When a (110) surface slab of intermetallic NbPdZn2 (around 8 Å in thickness, indices relative to the ordered structure's axes) is calculated with OFR2, the workfunction is 4.35 eV.

We ran LDA on Pt3Sb2 (platinum antimonide) (Ibam) (remark: doubtful: it includes the strain energy of another functional's geometry) and found that its formation energy per atom is -0.22 eV/atom.

We ran GGA-PBEsol on a Ge substitutional on Ga (Ge_{Ga}) in intermetallic Ag6ZnGa (P4/mmm) (1/4 substitution) and found that its DOS within ~0.4 eV of EF is 0.304 states/eV per atom.

When a neutral Al vacancy (V_{Al}) (site 1 of 7) in Al7P3As4 (R3m) (56-atom supercell, elemental reference states) is calculated with PET-OMat-S (machine-learned potential), the formation energy is 3.88 eV.

When a Ca substitutional on Mg (Ca_{Mg}) (site 2 of 2) in Mg4ScSe5 (magnesium scandium selenide) (I4/mmm) (1/20 substitution) is calculated with HSE06, the DOS within ~0.4 eV of EF is 0.169 states/eV per atom.

We ran r²SCAN on a Mg substitutional on Pb (Mg_{Pb}) in plattnerite (PbO2) (x_Mg = 12.5%) and found that its lattice parameter along the a axis is 4.965 Å, its lattice parameter c is 3.373 Å, its average distance from the dopant site to its 6 nearest neighbors is 2.100 Å and its relative change in volume per atom is -1.736 %.

We ran SOGGA on Ta substituting for Ca in CaLaCo4 (F-43m) (1 in 4) and found that its DOS within ~0.4 eV of EF is 1.345 states/eV per atom, its spin polarisation near the Fermi level is -41.01 %, its M_tot per cell is 9.07 μ_B and its max. atomic spin moment ms is 0.801 μ_B.

When a (001) film of Rh3Ni4 (about 12 Å thick ({100} on the underlying cubic axes), with Ru for the outermost Rh) is calculated with GGA-PBEsol, the theoretical bandgap energy is 0.00 eV.

When intermetallic MgV5Ru6(0 0 1) (Immm) (12.6 Å thick film) is calculated with HSE12s, the DOS within ~0.2 eV of EF is 0.587 states/eV per atom.

We ran MACE-MPA-0 (machine-learned potential) on rock-salt PuSb(0 0 1) (6.2 Å thick film) and found that its surface formation energy is 0.57 J/m^2.

We ran optB86b-vdW on intermetallic Mn3Fe(10-11) (P6_3/mmc) (11.5 Å thick film) and found that its workfunction is 4.73 eV.

When a Ge substitutional on In (Ge_{In}) in intermetallic Sc3In2Al (P4/mmm) (1/8 substitution) is calculated with mBEEF, the DOS within ~0.4 eV of EF is 0.773 states/eV per atom.

We ran GGA-PBEsol on Mg6Y2Zr (P6/mmm) and found that its lattice parameter along the a axis is 8.850 Å and its lattice parameter c is 3.180 Å.

When intermetallic V8Mo(1 0 0) (I4/mmm) (8.9 Å thick film) is calculated with HSE06, the theoretical bandgap energy is 0.00 eV.

When a neutral O interstitial (O_{i}) in Sc5AlN6 (scandium aluminum nitride) (Pmmm) (48-atom supercell, elemental reference states) is calculated with r²SCAN, the formation energy is -0.13 eV.

When rock-salt LaTe (Fm-3m) is calculated with r²SCAN, the lattice parameter along the a axis is 6.494 Å, the theoretical density is 6.463 g/cm³, the mean distance to the closest neighbouring atom is 3.247 Å and the avg. distance from Te to its 6 NNs is 3.247 Å. In experiments on it, a = 6.41 Å (rock-salt) and the density is 6.68 g/cm³ (cubic, theoretical density).

We ran PET-OMat-S (machine-learned potential) on a neutral Ge vacancy (V_{Ge}) (site 2 of 3) in SnGe3SeTe3 (R3m) (32-atom supercell, elemental reference states) and found that its formation energy is 0.02 eV.

We ran r²SCAN on Ti3CN2(0 0 1) (P4/nmm) (12.7 Å thick film) and found that its mean distance to the closest neighbouring atom is 2.090 Å, its film thickness (nucleus to nucleus) is 10.66 Å and its minimum distance between any two atoms is 2.028 Å.

We ran optPBE-vdW on La5Sn3Br (lanthanum tin bromide) (P6_3/mcm) and found that its DOS within ~0.4 eV of EF is 0.858 states/eV per atom.

We ran LDA on a neutral Ag vacancy (V_{Ag}) in intermetallic AgCu3 (P4/mmm) (32-atom host supercell) and found that its DOS within ~0.4 eV of EF is 0.290 states/eV per atom.

When the (100) surface of CoVO4 (C2/m) (11.0 Å film) is calculated with GGA-PBEsol, the surface formation energy is 1.06 J/m^2.

When a neutral Ge vacancy (V_{Ge}) (site 3 of 6) in ordered Sn0.25Si0.25Ge0.5 (Pmm2) (32-atom host supercell) is calculated with LDA (remark: doubtful), the M_tot per cell is 0.000 μ_B.

When the (11-20) surface of Pb3SnO6 (R-3) (5.9 Å film) is calculated with r²SCAN, the electron affinity (EA) is 3.71 eV.

When PbInClI2 (Cmcm) is calculated with N12-SX, the theoretical Eg (direct) is 2.897 eV.

We ran r²SCAN on an In substitutional on Nb (In_{Nb}) (3-fold site) in Ba5Nb4O15 (barium niobium oxide) (P-3m1) (1/4 substitution) and found that its lattice parameter along the a axis is 5.807 Å, its lattice parameter c is 12.07 Å, its average distance from the dopant site to its 3 nearest neighbors is 2.122 Å and its relative change in volume per atom is 2.011 %.

We ran PET-MAD-S 1.6 (machine-learned potential) on Zn5TeS2Se2 (P1) and found that its polycrystalline transverse sound velocity is 2.455 km/s and its elastic-constant Debye temperature TD is 289.1 K.

We ran HSE06+D3 on a sheet of Ge2PtSe2Te2 (C2/m) (1 layer) and found that its electron affinity (EA) is 4.54 eV.

We ran HSE06 on ScZrTe (scandium zirconium telluride) (P4/nmm) and found that its DOS within ~0.4 eV of EF is 0.489 states/eV per atom.

When the (11-20) surface of WCr3Al2C2 (P3m1) (5.7 Å film) is calculated with HSE06, the theoretical bandgap energy is 0.00 eV.

We ran HISS on the (0 0 1) surface plane of Pb2CdTe3 (lead cadmium telluride) (Immm) (6.6 Å thick film) and found that its electron affinity (EA) is 4.23 eV.

We ran PBEsol+DMFT on Pb substituting for Ag (site 1 of 3) in Ag6TaNbTe8 (P-4m2) (1 in 12) and found that its largest screened d-shell local moment in the paramagnetic phase is 0.481 μ_B and its largest unscreened (instantaneous) d-shell local moment is 1.781 μ_B.

When ordered MgIn0.8Al0.2(1 0 1) (P4/mmm) (9.4 Å thick film) is calculated with r²SCAN (remark: doubtful), the DOS within ~0.2 eV of EF is 0.445 states/eV per atom.